Relaxed structures from a DFT study of C on Si's site at the C core of the basal 30° Shockley partial in SiC (P63mc)

They can include metastable forms and reference structures, such as a clean host or a free molecule. Learned potentials proposed many of the starting structures, and made any amorphous part.

The defect in the dipole's cell (C449Si447, charge -2), relaxed in r2SCAN:
896
Lattice="19.1785 -20.1684 -0.681 18.2296 20.1684 0.7312 0 0 12.3107" pbc="T T T"
Si 20.814 -2.198 0.134
C 15.393 -0.331 0.081
C 17.271 -17.957 0.19
Si 20.838 -17.333 0.193
C 20.895 -5.352 0.243
Si 19.103 -4.728 0.23
C 19.048 -2.832 0.159
C 24.429 -2.8 0.187
Si 15.488 -2.218 0.191
Si 26.207 -2.137 0.198
C 15.555 -15.433 0.289
C 20.892 -15.441 0.251
Si 19.118 -14.812 0.264
C 19.147 -12.912 0.3
C 24.508 -12.927 0.321
Si 15.59 -12.29 0.332
Si 20.931 -12.292 0.299
C 15.594 -10.402 0.329
C 20.934 -10.397 0.306
Si 17.371 -9.772 0.306
Si 22.715 -9.764 0.326
C 17.361 -7.878 0.286
C 22.705 -7.86 0.318
Si 15.582 -7.26 0.299
Si 20.917 -7.244 0.285
C 15.561 -5.374 0.272
Si 13.78 -4.755 0.31
Si 24.472 -4.696 0.279
C 13.742 -2.866 0.271
Si 10.29 -2.276 0.337
C 13.81 -12.903 0.371
C 10.258 -10.39 0.429
C 26.29 -10.406 0.385
Si 12.039 -9.774 0.378
C 12.033 -7.891 0.356
Si 10.254 -7.283 0.417
Si 26.285 -7.213 0.392
C 10.252 -5.412 0.421
C 26.279 -5.3 0.359
Si 28.072 -9.772 0.451
C 28.066 -7.859 0.476
Si 8.492 -4.767 0.493
Si 29.895 -4.7 0.542
C 8.515 -2.875 0.531
C 31.672 -5.354 0.595
C 29.939 -2.803 0.603
Si 5.003 -2.216 0.648
Si 8.732 0.268 0.608
C 3.224 -2.844 0.662
Si 31.754 -2.191 0.689
C 5.084 -0.326 0.745
C 31.879 -0.298 0.836
Si 3.332 0.317 0.772
Si 35.423 0.325 0.835
Si 30.144 0.347 0.911
C 3.43 2.203 0.87
Si 7.055 2.787 0.937
C 8.854 2.125 0.997
C 30.201 2.243 1.027
Si 33.742 2.845 0.962
C 7.096 4.684 0.998
Si 5.307 5.335 0.966
Si 7.116 7.854 1.045
Si 28.482 2.971 1.144
Si 10.699 5.277 1.12
Si 32.022 5.372 1.074
C 10.693 7.199 1.126
C 12.489 4.64 1.241
C 28.49 4.827 1.166
Si 26.712 5.419 1.243
C 26.71 7.298 1.235
Si 12.471 7.843 1.205
Si 28.492 7.903 1.176
C 12.465 9.746 1.215
Si 24.928 10.401 1.228
C 24.93 12.284 1.221
Si 12.472 12.92 1.246
C 24.994 2.252 1.317
Si 12.516 2.72 1.332
C 23.18 4.753 1.323
Si 16.076 5.346 1.326
Si 21.404 5.372 1.343
C 16.053 7.242 1.283
C 21.385 7.264 1.31
Si 17.828 7.874 1.304
Si 23.155 7.897 1.286
C 17.818 9.763 1.291
C 23.151 9.777 1.266
Si 14.248 10.385 1.26
Si 19.597 10.399 1.291
C 14.252 12.286 1.279
C 19.603 12.291 1.297
Si 17.827 12.915 1.306
Si 23.159 12.912 1.268
C 17.853 14.802 1.337
C 23.176 14.794 1.298
Si 16.081 15.438 1.336
Si 21.412 15.433 1.334
Si 25.071 0.353 1.438
C 14.343 2.188 1.415
C 19.702 2.216 1.427
Si 17.914 2.837 1.425
Si 23.221 2.865 1.372
C 17.864 4.725 1.358
C 16.133 17.332 1.397
Si 17.924 17.967 1.414
C 12.57 -0.302 1.508
C 23.338 -0.297 1.527
Si 19.8 0.321 1.534
C 18.004 19.858 1.492
C 18.052 -0.321 1.572
Si 14.409 0.304 1.554
C 19.934 -17.959 1.717
Si 18.169 -17.329 1.738
C 16.39 -2.844 1.73
C 21.726 -2.822 1.697
Si 18.146 -2.209 1.686
Si 23.498 -2.181 1.691
C 18.219 -15.438 1.796
Si 16.451 -14.809 1.829
Si 21.796 -14.818 1.8
C 21.825 -12.915 1.837
Si 18.257 -12.292 1.843
C 18.261 -10.4 1.844
Si 20.04 -9.768 1.842
C 14.694 -7.879 1.847
C 20.03 -7.87 1.826
Si 18.247 -7.252 1.817
C 18.223 -5.363 1.781
C 23.58 -5.334 1.82
Si 16.439 -4.737 1.792
Si 21.78 -4.717 1.777
C 27.204 -2.722 1.817
Si 12.809 -2.206 1.767
C 16.477 -12.912 1.864
Si 12.929 -12.277 1.92
Si 23.611 -12.296 1.857
C 12.929 -10.396 1.91
C 23.612 -10.395 1.871
Si 14.704 -9.771 1.87
Si 25.395 -9.762 1.915
C 25.387 -7.849 1.92
Si 12.913 -7.265 1.883
Si 23.597 -7.231 1.862
C 12.893 -5.379 1.864
Si 11.114 -4.755 1.942
Si 27.19 -4.655 1.904
Si 9.366 -9.774 1.976
C 9.363 -7.897 1.961
Si 7.592 -7.269 2.018
Si 28.965 -7.226 2.032
C 7.603 -5.391 2.038
C 11.069 -2.832 1.95
C 28.975 -5.32 2.05
Si 5.841 -4.745 2.102
Si 7.673 -2.245 2.114
Si 29.052 -2.158 2.144
Si 32.581 -4.724 2.158
C 5.884 -2.853 2.159
C 32.632 -2.828 2.226
Si 2.35 -2.205 2.212
C 7.841 -0.359 2.193
Si 34.432 -2.199 2.264
C 2.424 -0.313 2.288
Si 0.67 0.323 2.312
Si 6.033 0.294 2.272
Si 27.634 0.55 2.348
C 34.521 -0.307 2.363
Si 32.763 0.333 2.402
C 6.129 2.177 2.442
Si 4.346 2.821 2.427
C 29.272 -0.293 2.455
C 32.845 2.219 2.496
C 4.399 4.715 2.489
Si 9.779 2.733 2.617
Si 31.095 2.861 2.568
C 9.792 4.647 2.628
C 31.127 4.751 2.618
Si 8.001 5.309 2.562
C 8.011 7.221 2.591
C 27.617 2.369 2.707
Si 29.374 5.416 2.698
C 29.38 7.296 2.708
Si 9.794 7.843 2.655
C 9.789 9.751 2.679
Si 11.57 10.388 2.744
Si 25.85 2.918 2.827
C 25.826 4.791 2.8
Si 13.387 5.306 2.788
Si 24.055 5.396 2.847
C 13.373 7.215 2.756
C 24.044 7.282 2.823
Si 15.151 7.858 2.809
Si 20.494 7.884 2.847
Si 25.82 7.903 2.78
C 15.143 9.753 2.805
C 20.486 9.77 2.829
C 25.816 9.778 2.759
Si 16.924 10.391 2.827
Si 22.263 10.404 2.809
C 11.569 12.296 2.77
C 16.931 12.288 2.839
C 22.268 12.291 2.809
Si 15.152 12.914 2.828
Si 20.495 12.916 2.837
C 11.6 2.136 2.888
C 22.352 2.23 2.931
Si 15.234 2.819 2.943
C 15.189 4.707 2.863
C 20.525 4.736 2.894
Si 18.744 5.359 2.89
C 18.721 7.254 2.85
C 15.178 14.805 2.86
C 20.518 14.801 2.867
Si 18.75 15.436 2.885
C 18.797 17.329 2.942
C 26.05 -0.247 2.992
Si 22.441 0.336 3.047
C 17.032 2.205 2.971
Si 20.573 2.847 2.952
C 15.37 -0.331 3.105
C 20.692 -0.311 3.093
Si 17.128 0.311 3.076
C 19.045 -2.832 3.24
Si 15.48 -2.216 3.249
Si 20.81 -2.198 3.215
Si 11.753 0.26 3.223
C 17.271 -17.956 3.268
Si 20.838 -17.333 3.269
C 20.892 -15.441 3.329
Si 19.118 -14.812 3.341
C 15.558 -5.369 3.345
C 20.893 -5.352 3.323
Si 19.101 -4.727 3.309
C 13.729 -2.846 3.31
C 24.445 -2.787 3.264
Si 26.235 -2.117 3.282
C 15.555 -15.433 3.366
C 13.811 -12.903 3.449
C 19.147 -12.912 3.378
C 24.504 -12.922 3.399
Si 15.591 -12.29 3.409
Si 20.93 -12.292 3.377
C 15.594 -10.402 3.404
C 20.934 -10.396 3.384
Si 17.37 -9.771 3.383
Si 22.715 -9.764 3.404
C 12.033 -7.89 3.434
C 17.36 -7.876 3.362
C 22.704 -7.861 3.396
Si 15.58 -7.257 3.376
Si 20.917 -7.244 3.363
C 26.281 -5.3 3.435
Si 13.777 -4.746 3.375
Si 24.478 -4.69 3.357
C 10.258 -10.388 3.507
C 26.29 -10.403 3.464
Si 12.039 -9.774 3.454
Si 28.072 -9.771 3.528
Si 10.253 -7.284 3.485
Si 26.285 -7.213 3.468
C 10.248 -5.414 3.49
C 28.067 -7.858 3.553
Si 8.476 -4.787 3.582
Si 29.893 -4.701 3.625
C 8.474 -2.916 3.643
Si 10.225 -2.313 3.594
C 31.672 -5.354 3.674
C 3.223 -2.844 3.733
C 29.935 -2.805 3.693
Si 5.003 -2.216 3.716
Si 31.749 -2.186 3.774
C 5.088 -0.325 3.787
Si 3.332 0.317 3.83
Si 8.587 0.268 3.842
C 31.86 -0.295 3.933
Si 35.425 0.325 3.913
C 3.431 2.203 3.945
Si 30.104 0.355 4.006
Si 7.035 2.805 4.021
Si 33.743 2.846 4.039
Si 5.301 5.341 4.045
C 10.208 -0.506 4.147
C 8.813 2.142 4.084
C 30.204 2.241 4.111
C 7.084 4.698 4.077
Si 7.113 7.859 4.123
Si 28.476 2.927 4.231
C 28.486 4.803 4.247
Si 10.697 5.295 4.197
Si 32.023 5.372 4.151
C 10.692 7.21 4.204
C 12.5 4.683 4.325
Si 26.714 5.414 4.321
C 26.711 7.295 4.313
Si 12.473 7.844 4.281
Si 28.491 7.905 4.254
C 12.466 9.747 4.292
C 23.151 9.777 4.343
Si 14.248 10.386 4.337
Si 24.928 10.403 4.304
C 24.931 12.285 4.296
Si 12.472 12.92 4.324
Si 23.16 12.912 4.343
C 24.994 2.262 4.391
Si 12.531 2.791 4.415
Si 23.221 2.866 4.448
C 17.861 4.723 4.435
C 23.18 4.754 4.401
Si 16.071 5.344 4.403
Si 21.404 5.372 4.42
C 16.051 7.241 4.36
C 21.384 7.265 4.388
Si 17.826 7.874 4.381
Si 23.155 7.897 4.363
C 17.818 9.763 4.369
Si 19.596 10.399 4.369
C 14.253 12.287 4.357
C 19.603 12.291 4.375
Si 17.827 12.915 4.383
C 17.853 14.802 4.415
C 23.176 14.794 4.37
Si 16.081 15.438 4.414
Si 21.411 15.433 4.409
Si 25.109 0.37 4.499
C 14.352 2.191 4.488
C 19.697 2.215 4.505
Si 17.909 2.834 4.502
C 16.134 17.331 4.475
Si 17.924 17.966 4.492
C 18.023 -0.319 4.649
C 23.356 -0.288 4.588
Si 14.52 0.299 4.645
Si 19.784 0.32 4.611
C 18.006 19.858 4.571
C 12.83 -0.364 4.702
C 19.936 -17.96 4.795
Si 18.169 -17.33 4.816
C 16.372 -2.837 4.807
C 21.729 -2.819 4.772
Si 18.133 -2.207 4.762
Si 23.502 -2.173 4.764
C 18.219 -15.438 4.874
Si 16.45 -14.809 4.907
Si 21.792 -14.813 4.879
C 16.476 -12.911 4.942
C 21.823 -12.912 4.915
Si 18.257 -12.291 4.921
Si 23.609 -12.295 4.936
C 18.26 -10.399 4.922
Si 14.709 -9.776 4.948
Si 20.039 -9.768 4.92
C 14.705 -7.89 4.925
C 20.028 -7.869 4.904
Si 18.244 -7.251 4.895
Si 23.597 -7.23 4.938
C 12.927 -5.411 4.94
C 18.217 -5.36 4.859
C 23.58 -5.334 4.895
Si 16.431 -4.733 4.87
Si 21.781 -4.715 4.853
C 27.196 -2.732 4.899
Si 12.865 -2.254 4.866
Si 12.929 -12.275 4.997
C 12.93 -10.394 4.987
C 23.612 -10.395 4.95
Si 25.395 -9.761 4.993
C 9.366 -7.889 5.04
C 25.388 -7.847 4.998
Si 12.93 -7.281 4.959
Si 11.152 -4.834 5.015
Si 27.188 -4.659 4.982
C 11.164 -3.006 5.016
Si 9.368 -9.77 5.055
Si 7.589 -7.275 5.1
Si 28.965 -7.228 5.111
C 7.591 -5.404 5.123
C 28.972 -5.324 5.129
Si 5.829 -4.753 5.181
Si 32.583 -4.725 5.235
C 5.845 -2.869 5.24
Si 7.601 -2.247 5.196
Si 29.022 -2.147 5.223
C 32.637 -2.831 5.302
Si 2.357 -2.205 5.29
Si 34.435 -2.199 5.341
C 7.614 -0.357 5.297
C 2.442 -0.313 5.367
C 34.529 -0.307 5.439
Si 0.677 0.322 5.39
Si 5.928 0.308 5.367
C 29.159 -0.263 5.516
Si 32.776 0.334 5.47
C 6.103 2.19 5.522
Si 4.333 2.832 5.506
C 32.849 2.221 5.574
Si 31.099 2.863 5.642
C 4.392 4.722 5.567
Si 8.002 5.309 5.638
Si 9.796 2.743 5.682
C 9.797 4.654 5.703
C 31.128 4.753 5.695
C 8.011 7.222 5.668
Si 9.794 7.846 5.734
C 27.588 2.372 5.781
Si 29.376 5.418 5.767
C 13.374 7.224 5.839
C 29.381 7.297 5.782
C 9.789 9.753 5.758
C 25.817 9.781 5.837
Si 11.57 10.387 5.822
C 11.569 12.296 5.848
C 10.242 -0.513 5.888
C 11.636 2.155 5.946
Si 25.836 2.929 5.901
C 15.187 4.71 5.946
C 25.821 4.798 5.88
Si 13.39 5.321 5.877
Si 24.051 5.4 5.924
C 18.721 7.253 5.927
C 24.043 7.285 5.9
Si 15.152 7.861 5.888
Si 20.494 7.884 5.924
Si 25.82 7.904 5.856
C 15.144 9.755 5.883
C 20.487 9.77 5.907
Si 16.925 10.392 5.905
Si 22.263 10.404 5.887
C 16.931 12.288 5.917
C 22.269 12.292 5.886
Si 15.152 12.913 5.906
Si 20.496 12.917 5.914
C 15.179 14.804 5.938
C 20.52 14.802 5.945
C 25.943 -0.286 6.047
C 22.354 2.23 6.007
Si 15.229 2.821 6.026
Si 20.573 2.846 6.029
C 20.525 4.735 5.971
Si 18.743 5.359 5.966
Si 18.751 15.437 5.963
C 18.8 17.33 6.02
Si 22.448 0.336 6.114
Si 27.588 0.554 6.144
C 17.029 2.207 6.054
C 15.378 -0.326 6.236
C 20.694 -0.31 6.166
Si 11.861 0.271 6.181
Si 17.13 0.313 6.183
C 17.271 -17.957 6.346
Si 20.837 -17.332 6.349
C 19.042 -2.83 6.315
C 24.428 -2.8 6.342
Si 15.481 -2.213 6.346
Si 20.81 -2.198 6.29
C 15.555 -15.433 6.445
C 20.891 -15.44 6.407
Si 19.117 -14.812 6.419
C 17.36 -7.876 6.441
Si 20.916 -7.243 6.441
C 15.558 -5.369 6.427
C 20.893 -5.351 6.399
Si 19.1 -4.726 6.386
Si 24.472 -4.696 6.435
C 13.733 -2.854 6.425
Si 26.206 -2.137 6.353
C 13.81 -12.902 6.527
C 19.147 -12.912 6.456
C 24.506 -12.926 6.477
Si 15.59 -12.289 6.488
Si 20.93 -12.291 6.455
C 15.594 -10.401 6.484
C 20.934 -10.396 6.462
C 26.29 -10.403 6.542
Si 12.039 -9.772 6.534
Si 17.37 -9.771 6.461
Si 22.715 -9.763 6.482
C 12.034 -7.886 6.512
C 22.705 -7.86 6.474
Si 15.581 -7.257 6.455
Si 26.284 -7.213 6.548
C 26.279 -5.3 6.515
Si 13.778 -4.748 6.465
Si 10.248 -2.313 6.488
C 10.259 -10.389 6.585
Si 28.072 -9.771 6.607
C 28.066 -7.858 6.631
Si 10.254 -7.282 6.572
C 10.249 -5.41 6.576
Si 8.479 -4.782 6.649
Si 29.895 -4.7 6.698
C 8.487 -2.905 6.687
Si 8.667 0.252 6.746
C 31.672 -5.354 6.751
C 3.222 -2.845 6.818
C 29.939 -2.803 6.758
Si 5 -2.218 6.804
Si 31.754 -2.191 6.844
C 5.08 -0.327 6.905
Si 3.329 0.317 6.93
C 31.879 -0.299 6.992
Si 35.424 0.325 6.991
C 3.429 2.204 7.026
Si 30.144 0.347 7.066
C 8.849 2.116 7.141
Si 7.05 2.788 7.089
Si 33.742 2.845 7.118
Si 5.304 5.336 7.122
C 30.201 2.243 7.182
C 7.093 4.686 7.153
Si 32.022 5.372 7.229
Si 7.114 7.858 7.202
Si 28.482 2.971 7.299
C 28.49 4.828 7.321
Si 10.695 5.293 7.278
C 10.691 7.209 7.283
Si 28.492 7.904 7.332
C 12.496 4.68 7.411
Si 26.712 5.419 7.399
C 16.052 7.243 7.439
C 26.71 7.298 7.39
Si 12.472 7.846 7.363
Si 23.155 7.897 7.441
C 12.466 9.748 7.371
C 17.818 9.763 7.446
C 23.15 9.777 7.421
Si 14.248 10.386 7.416
Si 19.597 10.399 7.447
Si 24.928 10.401 7.384
C 14.253 12.287 7.435
C 24.929 12.282 7.377
Si 12.472 12.92 7.402
Si 23.159 12.911 7.423
C 24.994 2.253 7.472
Si 12.518 2.784 7.503
Si 23.221 2.865 7.527
C 17.862 4.725 7.513
C 23.18 4.753 7.479
Si 16.074 5.347 7.481
Si 21.403 5.372 7.498
C 21.384 7.264 7.465
Si 17.827 7.874 7.459
C 19.604 12.291 7.453
Si 17.827 12.915 7.461
C 17.853 14.803 7.493
C 23.175 14.792 7.454
Si 16.081 15.438 7.492
Si 21.411 15.433 7.49
Si 25.07 0.353 7.593
C 14.336 2.191 7.574
C 19.699 2.216 7.582
Si 17.912 2.836 7.58
C 16.133 17.332 7.553
Si 17.925 17.966 7.57
C 18.006 19.858 7.649
C 18.038 -0.319 7.734
C 23.336 -0.297 7.682
Si 19.792 0.321 7.692
Si 18.139 -2.207 7.843
Si 23.497 -2.181 7.846
Si 14.439 0.302 7.756
C 19.934 -17.959 7.874
Si 18.169 -17.329 7.894
C 18.22 -5.361 7.937
Si 16.435 -4.733 7.949
Si 21.779 -4.717 7.932
C 16.381 -2.839 7.89
C 21.725 -2.821 7.851
C 12.658 -0.346 7.856
C 18.219 -15.438 7.952
Si 16.451 -14.809 7.984
Si 21.796 -14.818 7.956
C 16.477 -12.912 8.019
C 21.825 -12.915 7.993
Si 18.257 -12.291 7.998
Si 23.611 -12.296 8.013
C 18.261 -10.399 7.999
C 23.612 -10.396 8.027
Si 14.704 -9.77 8.026
Si 20.04 -9.768 7.997
C 14.693 -7.876 8.003
C 20.028 -7.869 7.981
Si 12.914 -7.259 8.04
Si 18.245 -7.25 7.973
Si 23.596 -7.231 8.017
C 12.894 -5.368 8.024
C 23.579 -5.334 7.976
C 27.205 -2.722 7.973
Si 12.821 -2.224 7.962
Si 12.929 -12.276 8.075
C 12.929 -10.395 8.065
Si 9.366 -9.773 8.132
Si 25.395 -9.763 8.072
C 9.363 -7.897 8.117
C 25.387 -7.849 8.076
Si 11.111 -4.751 8.098
Si 27.19 -4.655 8.06
C 11.064 -2.825 8.104
Si 7.59 -7.273 8.177
Si 28.965 -7.226 8.188
C 7.6 -5.398 8.199
C 28.975 -5.32 8.206
Si 5.84 -4.747 8.259
Si 32.581 -4.724 8.314
C 5.881 -2.856 8.317
Si 7.67 -2.255 8.27
Si 29.052 -2.158 8.299
C 32.632 -2.828 8.382
Si 2.352 -2.205 8.369
Si 34.433 -2.199 8.42
C 7.841 -0.368 8.356
C 2.428 -0.314 8.449
Si 6.035 0.291 8.433
C 34.521 -0.307 8.519
Si 0.672 0.323 8.47
Si 27.633 0.55 8.503
C 29.272 -0.293 8.611
Si 32.763 0.332 8.557
C 6.131 2.175 8.597
Si 4.346 2.82 8.582
C 4.399 4.713 8.645
C 32.845 2.219 8.652
Si 31.095 2.861 8.723
Si 8.001 5.306 8.716
C 8.012 7.22 8.745
Si 9.779 2.726 8.769
C 9.792 4.643 8.781
C 31.127 4.751 8.774
Si 9.794 7.843 8.813
C 9.789 9.751 8.836
C 27.617 2.368 8.862
Si 29.374 5.416 8.853
C 13.374 7.218 8.92
C 29.38 7.296 8.863
Si 25.82 7.903 8.935
C 25.816 9.779 8.915
Si 11.57 10.388 8.901
C 11.569 12.296 8.926
C 11.603 2.136 9.04
Si 25.85 2.918 8.982
C 15.19 4.71 9.022
C 20.525 4.736 9.049
C 25.826 4.791 8.955
Si 13.39 5.311 8.959
Si 18.744 5.36 9.044
Si 24.055 5.396 9.002
C 18.721 7.254 9.005
C 24.044 7.282 8.978
Si 15.152 7.859 8.967
Si 20.494 7.884 9.002
C 15.143 9.753 8.961
C 20.486 9.77 8.984
Si 16.925 10.392 8.983
Si 22.263 10.404 8.965
C 16.931 12.288 8.995
C 22.268 12.291 8.965
Si 15.152 12.914 8.983
Si 20.496 12.916 8.993
C 15.178 14.805 9.015
C 20.518 14.801 9.024
Si 18.75 15.436 9.041
C 26.05 -0.248 9.146
C 17.032 2.206 9.129
C 22.351 2.23 9.086
Si 15.236 2.822 9.102
Si 20.573 2.847 9.107
C 18.798 17.329 9.099
C 20.692 -0.311 9.247
Si 22.44 0.336 9.201
C 15.361 -0.328 9.308
Si 17.125 0.312 9.253
C 17.271 -17.957 9.423
Si 20.84 -17.334 9.425
C 19.044 -2.832 9.395
C 24.445 -2.787 9.418
Si 15.479 -2.214 9.42
Si 20.809 -2.198 9.369
Si 26.235 -2.117 9.437
C 15.555 -15.433 9.522
C 20.893 -15.442 9.484
Si 19.118 -14.813 9.497
C 19.147 -12.913 9.533
Si 20.931 -12.292 9.532
C 20.934 -10.397 9.539
Si 17.37 -9.771 9.538
C 17.359 -7.875 9.517
Si 15.579 -7.256 9.532
Si 20.917 -7.244 9.519
C 15.555 -5.366 9.503
C 20.893 -5.352 9.478
Si 13.774 -4.741 9.546
Si 19.101 -4.727 9.464
Si 24.478 -4.69 9.512
C 13.725 -2.837 9.502
Si 11.778 0.271 9.468
C 13.811 -12.903 9.604
C 24.506 -12.925 9.555
Si 15.591 -12.29 9.564
C 15.594 -10.401 9.559
C 26.29 -10.407 9.62
Si 12.039 -9.773 9.609
Si 22.715 -9.764 9.56
C 12.033 -7.889 9.588
C 22.704 -7.862 9.552
Si 10.254 -7.284 9.64
Si 26.285 -7.213 9.624
C 10.249 -5.412 9.646
C 26.281 -5.3 9.59
C 10.258 -10.388 9.663
Si 28.072 -9.772 9.685
C 28.067 -7.859 9.708
Si 8.48 -4.784 9.738
C 31.672 -5.354 9.829
Si 29.893 -4.701 9.78
C 8.483 -2.91 9.798
C 29.935 -2.805 9.848
Si 10.236 -2.302 9.757
C 3.227 -2.844 9.891
Si 5.008 -2.217 9.875
Si 31.749 -2.186 9.929
C 5.104 -0.326 9.954
Si 3.341 0.315 9.991
Si 8.616 0.262 10.002
C 31.859 -0.295 10.088
Si 35.425 0.325 10.069
C 3.434 2.201 10.101
Si 30.103 0.355 10.161
C 8.817 2.132 10.236
Si 7.04 2.799 10.176
Si 33.743 2.846 10.194
C 7.088 4.691 10.232
Si 5.304 5.338 10.201
C 10.25 -0.489 10.34
C 30.204 2.241 10.266
Si 32.023 5.372 10.306
Si 7.116 7.853 10.28
Si 28.476 2.927 10.386
C 28.486 4.803 10.402
Si 10.701 5.279 10.354
C 10.694 7.199 10.36
Si 12.472 7.843 10.441
Si 28.491 7.906 10.41
C 12.465 9.746 10.449
C 24.994 2.262 10.546
C 12.498 4.655 10.494
Si 26.714 5.413 10.477
C 16.052 7.241 10.517
C 21.384 7.265 10.543
C 26.711 7.295 10.468
Si 17.827 7.874 10.537
Si 23.155 7.897 10.518
C 17.818 9.763 10.524
C 23.151 9.777 10.499
Si 14.248 10.385 10.493
Si 19.597 10.399 10.525
Si 24.928 10.402 10.461
C 14.252 12.286 10.512
C 19.603 12.291 10.53
C 24.931 12.285 10.455
Si 12.472 12.92 10.479
Si 17.827 12.915 10.539
Si 23.16 12.912 10.499
C 23.177 14.794 10.528
C 14.361 2.193 10.647
Si 12.535 2.745 10.587
Si 23.222 2.866 10.602
C 17.863 4.724 10.591
C 23.18 4.754 10.556
Si 16.074 5.345 10.56
Si 21.404 5.373 10.575
C 17.853 14.802 10.57
Si 16.081 15.437 10.569
Si 21.412 15.434 10.566
C 16.134 17.331 10.63
Si 17.924 17.966 10.648
C 23.357 -0.288 10.742
Si 25.109 0.37 10.653
C 19.699 2.216 10.661
Si 17.911 2.835 10.659
C 18.006 19.858 10.727
C 18.033 -0.319 10.809
Si 19.79 0.321 10.768
C 21.73 -2.819 10.926
Si 18.138 -2.208 10.92
Si 23.503 -2.173 10.918
Si 14.491 0.31 10.856
C 19.937 -17.96 10.95
Si 18.17 -17.33 10.971
C 18.22 -15.439 11.03
Si 21.794 -14.815 11.034
C 18.219 -5.362 11.014
C 23.581 -5.334 11.05
Si 16.433 -4.735 11.027
Si 21.782 -4.716 11.008
C 16.379 -2.84 10.966
Si 16.451 -14.809 11.062
C 16.476 -12.911 11.097
C 21.824 -12.914 11.07
Si 18.257 -12.292 11.076
Si 23.611 -12.297 11.091
C 12.93 -10.395 11.142
C 18.261 -10.399 11.076
C 23.612 -10.396 11.105
Si 14.709 -9.777 11.103
Si 20.04 -9.769 11.075
Si 25.395 -9.762 11.148
C 14.704 -7.891 11.08
C 20.028 -7.87 11.059
Si 12.929 -7.284 11.116
Si 18.244 -7.252 11.051
Si 23.597 -7.231 11.093
C 12.925 -5.416 11.1
Si 27.188 -4.659 11.138
C 27.196 -2.732 11.054
Si 12.854 -2.23 11.062
C 12.75 -0.298 11.057
Si 12.929 -12.276 11.152
Si 9.367 -9.769 11.21
C 9.366 -7.888 11.195
C 25.388 -7.848 11.153
Si 11.153 -4.834 11.174
C 11.165 -3.006 11.178
Si 7.591 -7.271 11.256
Si 28.965 -7.228 11.266
C 7.596 -5.396 11.281
C 28.972 -5.324 11.284
Si 5.833 -4.751 11.338
Si 32.583 -4.725 11.39
C 5.855 -2.865 11.398
Si 2.358 -2.205 11.446
Si 7.616 -2.242 11.354
Si 29.022 -2.147 11.378
C 32.637 -2.831 11.457
Si 34.435 -2.199 11.496
C 7.665 -0.357 11.473
C 2.443 -0.314 11.522
Si 0.678 0.322 11.545
Si 5.96 0.304 11.532
C 34.528 -0.307 11.593
Si 32.775 0.334 11.625
C 29.159 -0.263 11.672
C 6.112 2.186 11.68
C 32.849 2.221 11.729
Si 4.339 2.829 11.663
C 4.395 4.719 11.723
Si 9.819 2.683 11.837
Si 31.099 2.863 11.797
Si 8.012 5.29 11.793
C 8.018 7.21 11.824
C 27.588 2.372 11.936
C 9.817 4.617 11.858
C 31.128 4.752 11.85
Si 29.375 5.418 11.922
C 29.381 7.297 11.938
Si 9.797 7.839 11.889
C 9.789 9.749 11.913
C 10.43 -0.42 12.049
C 25.821 4.798 12.035
Si 13.388 5.307 12.034
C 13.374 7.215 11.995
Si 15.152 7.858 12.044
Si 25.82 7.904 12.012
C 15.143 9.753 12.038
C 25.817 9.78 11.992
Si 11.57 10.387 11.978
Si 22.263 10.404 12.042
C 11.569 12.295 12.003
C 22.269 12.293 12.042
C 11.669 1.952 12.114
Si 25.836 2.929 12.057
C 15.19 4.711 12.102
C 20.527 4.736 12.126
Si 18.745 5.359 12.122
Si 24.052 5.4 12.079
C 18.722 7.254 12.083
C 24.043 7.285 12.056
Si 20.495 7.884 12.079
C 20.487 9.77 12.062
Si 16.924 10.391 12.06
C 16.931 12.287 12.072
Si 15.152 12.913 12.061
Si 20.496 12.917 12.07
C 15.179 14.803 12.093
C 20.52 14.802 12.101
Si 18.751 15.437 12.118
C 25.944 -0.286 12.202
C 17.032 2.207 12.21
C 22.356 2.23 12.163
Si 15.234 2.825 12.183
Si 20.575 2.847 12.184
C 18.801 17.33 12.176
C 20.701 -0.31 12.32
C 11.852 0.236 12.28
Si 17.139 0.313 12.339
Si 22.453 0.336 12.269
Si 27.588 0.554 12.299
